DFT results

[r²SCAN] interstitial fluorine (F) at the coincident interface between Ru(0001) and tetragonal MoSi2(110), area per solute 1.24 nm², surface cell ratio 7:19, relative rotation 4.2°, residual Ru strain 1.6% / 1.3% (remark: not checked against measurements; an idealized interface, with no sites tried inside the Ru): lowest segregation energy relative to an interstitial site in bulk MoSi2 (negative = favored) = -2.24 eV